Computed values

- monoclinic Bi₁₆NiTi₁₅O₅₆ (C2, #5): r²SCAN formation enthalpy -2.33 eV/atom
- NaSn2As3 (Cmc21): r2SCANh formation enthalpy -0.19 eV/atom
- orthorhombic Cu₃SbTe₄ (Pmn2₁, #31): r²SCAN formation enthalpy -0.08 eV/atom
- monoclinic Na₂SnS₃ (C2/m, #12): r²SCAN formation enthalpy -1.04 eV/atom
- hexagonal K₂HfMo₃Se₆S₂ (P-6m2, #187): r2SCAN+rVV10 formation enthalpy -1.07 eV/atom
- AgNiO2 (Cm): r²SCAN formation enthalpy -0.73 eV/atom
- rhombohedral LiNbSeS (R3m, #160): r2SCAN+rVV10 formation enthalpy -1.37 eV/atom
- rhombohedral Ta₆Nb₇Te₂₆ (R-3c, #167): r2SCAN+D4 formation enthalpy -0.48 eV/atom
- hexagonal Si₁₁C₁₃ (P6₃cm, #185): HSE06 formation enthalpy -0.13 eV/atom
- orthorhombic CaTi₂O₅ (Pnma, #62): r²SCAN formation enthalpy -3.37 eV/atom
- HfTa9O25 (P-1): r²SCAN formation enthalpy -3.06 eV/atom
- cubic GaBH₄ (F-43m, #216): r2SCAN+rVV10 formation enthalpy 0.10 eV/atom
- Na6HgTe3 (P4/nmm): r2SCAN+rVV10 formation enthalpy -0.97 eV/atom
- trigonal La₆Rh₅ (P-31m, #162): LDA formation enthalpy -0.65 eV/atom
- Ta14Nb4W6GeS3 (P4mm): PBEsol formation enthalpy -0.30 eV/atom
- rhombohedral HfTiC₂ (R-3m, #166): r²SCAN formation enthalpy -0.99 eV/atom
- orthorhombic Rh₈CdZn₇Sb₈ (Immm, #71): r2SCAN+rVV10 formation enthalpy -0.38 eV/atom
- triclinic La₆CuW₂O₁₃Cl₅ (P-1, #2): r2SCAN+rVV10 formation enthalpy -3.12 eV/atom
- defect chalcopyrite ZnGa₂S₄: r²SCAN formation enthalpy -0.90 eV/atom
- tetragonal Lu₅Si₉N₁₇ (P-42m, #111): r²SCAN formation enthalpy -1.46 eV/atom
- Cu8AlTa21Se43 (P3): r2SCAN+D4 formation enthalpy -0.79 eV/atom
- hexagonal Zr₂Co₃Ga (P6₃/mmc, #194): PBEsol formation enthalpy -0.48 eV/atom
- cubic RhAl (Pm-3m, #221), no spin: r²SCAN formation enthalpy -1.12 eV/atom
- TiW2B4 (P42/mmc): r²SCAN formation enthalpy -0.68 eV/atom